Compound	Symmetry	System	Method	Shortest Ta–N separation, defect charge -2 [Å]	off-centre displacement of the Ta atom at charge -2 [Å]
Al₇BN₈	Cm	point defect Ta_Al, alloy with ordered site occupancy, 4b crystallographic site with 4 adjacent nitrogen atoms, 1.90 Å away on average	DD-RSH-CAM	2.02	0.20